First-principles data

LaV2Fe9 (R-3m) by r2SCAN meta-GGA => mean Bader effective charge Q_B of La 1.27 e, mean Bader effective charge Q_B of V 0.83 e, mean Bader effective charge Q_B of Fe -0.33 e
Ni13Al2 (P-1, No. 2) by r2SCAN meta-GGA => plasma energy 4.66 eV, RMS Fermi velocity 3.03 ×10⁵ m/s, figure of merit ρ_0λ 10.0 ×10⁻¹⁶ Ω m², lowest plasma frequency ω_p 4.47 eV, plasma frequency along the direction where it is highest 4.85 eV, resistivity–mean free path product along the best axis 8.88 ×10⁻¹⁶ Ω m²